{"formula": "C3H3N3S3", "sg": "P-1", "case": "at 1 GPa", "xc": "HSE06+D3(BJ)", "remark": "without LO-TO splitting", "top zone-centre optical mode [cm⁻¹]": 3386}